Task: estimate the transition-state theory on optB88-vdW//r2SCAN+rVV10 result for MoCl5 adsorbed on a full inhibitor layer of bis(dimethylamino)dimethylsilane (bound by SiMe2(NMe2)2 + H* → SiC4H12N* + C2H7N; 2.1 per nm²) on amorphous SiO2 with 4.1 OH/nm² (in-plane cell area 1.45 nm², pressure of the gas 10 Pa) (remark: not checked against measurements; one patch of a glass that a learned potential made; the slab has a lower form; with estimated vibrations).
Answer: log₁₀ of the equilibrium fractional surface coverage of the undissociated molecule at 400 °C, reactions excluded -6.6

Task: estimate the transition-state theory on HSE06-D3(BJ)//r2SCAN+rVV10 result for WF6 adsorbed on a full inhibitor layer of acetic acid (bound by AcOH + OH* → C2H3O2* + H2O; 5.4 per nm²) on amorphous Al2O3 with 7.2 OH/nm² (in-plane cell area 1.11 nm², pressure of the gas 10 Pa) (remark: not checked against measurements; one patch of a glass that a learned potential made; the reference layer relaxed to a lower form; the slab has a lower form; with estimated vibrations).
Answer: log₁₀ of the equilibrium fractional surface coverage of the undissociated molecule at 400 °C, reactions excluded -11.0